Calculated properties

| Compound | Symmetry | Method | E_form [eV per atom] |
|---|---|---|---|
| tetragonal In₃Zn | P4/mmm | r²SCAN | 0.1 |
| monoclinic MgAcRbSe₃ | P2₁/m | r2SCAN+rVV10 | -1.8 |
| hexagonal Zn₂Cu₃Y | P6/mmm | r²SCAN | -0.3 |
| monoclinic InRuPa | C2/m | r²SCAN | -0.5 |
| triclinic PuBr₂F₄ | P1̄ | r2SCAN+rVV10 | -2.7 |
| NbPd2 | Immm | r²SCAN | -0.4 |
| tetragonal Zn₉Cu₄Sr | I4/mcm | r²SCAN | -0.2 |
| tetragonal AlZnNiCo | P4mm | r²SCAN | -0.4 |
| monoclinic AgCeKSe₃ | P2₁/m | r2SCAN+rVV10 | -1.4 |
| apatite-type Cd₅P₃O₁₂Cl | - | r²SCAN | -2.0 |
| monoclinic IrNi₃ | C2/m | r²SCAN | 0.0 |
| monoclinic Al₃Hf₂Si₂ | C2/m | r²SCAN | -0.4 |
| KYB12 | Fm-3m | r²SCAN | -0.4 |
| monoclinic SnNp₂Cl₈ | C2/m | r2SCAN+rVV10 | -2.1 |
| BiCu7O12 | Im-3 | r²SCAN | -0.7 |
| rhombohedral CeAg₂NaBr₆ | R3 | r2SCAN+U | -1.4 |
| trigonal InAg₂GdO₄ | P3̄m1 | r²SCAN | -1.8 |
| tetragonal In₈CuMg₂ | P4/mmm | r²SCAN | 0.0 |
| La3ScSe4 | Cmmm | r2SCAN+rVV10 | -2.1 |
| Zr2NbGe2 | P4/mbm | r²SCAN | -0.8 |
| tetragonal Ga₂Ag | I4/mcm | r²SCAN | 0.1 |
| monoclinic NiCuGe₂O₆ | C2/c | r2SCAN+U | -1.5 |
| orthorhombic SnAu₅Pd₆ | Immm | r²SCAN | -0.2 |
| delta-Er₂S₃ | P2₁/m | r²SCAN | -2.4 |